DFT results

As measured, unstrained Ge2Sb2Te5 (phase not stated) has a density of 6.15 g/cm³ (approximate). Ge2Sb2Te5 (GST-225) in Cm, No. 8 (uniaxial strain ε = +2.4% along [010]) was studied in PBEsol, where its lattice parameter along the a axis equals 13.32 Å, its b equals 6.152 Å, its c-axis length equals 9.417 Å, its density equals 6.210 g/cc, its avg. NN distance rNN equals 2.842 Å and its d_min(Ge–first shell) equals 2.738 Å.
Within PBE, Cu2PbO2 in C2/c, No. 15 is found to have a conduction-band effective mass of 0.43 m₀.